Simulation summary

compound  symmetry  case  method  remark  result
ordered InP0.5Sb0.5  P3m1  tin-for-indium substitution (Sn_In) (next to 3 P and 1 Sb), 1 in 18  PBEsol  -  electronic DOS in a window of about ±0.4 eV centered on the Fermi energy 0.121 states/eV per atom
CaCu5  P6/mmm  tantalum-for-calcium substitution (Ta_Ca), 25% Ta  PBE  -  electronic DOS in a window of about ±0.4 eV centered on the Fermi energy 0.515 states/eV per atom
NbMoSe2S2  P3m1  -  PBE  -  electronic DOS in a window of about ±0.4 eV centered on the Fermi energy 0.386 states/eV per atom
InGaZnO4  R3m  (11-20) surface plane, 8.3 Å film  PBEsol  -  electron affinity 4.7 eV
GaAlTe2  P3m1  -  PBE+D3(BJ)  -  ΔHf -0.3 eV per atom
KVSe2  C2/c  (001) surface plane, 7.8 Å film  optB88-vdW  -  VBM depth below vacuum 4.3 eV
KLaTiO4  P4/nmm  (100) surface, 3.8 Å film  LDA  doubtful: it includes the strain energy of another functional's geometry  surface energy per unit area 1.0 J/m2
AuCuSn2  P-6m2  neutral copper-on-tin antisite defect (Cu_Sn) (next to 3 Au and 3 Cu), 32-atom cell  PBEsol  -  electronic DOS in a window of about ±0.4 eV centered on the Fermi energy 0.363 states/eV per atom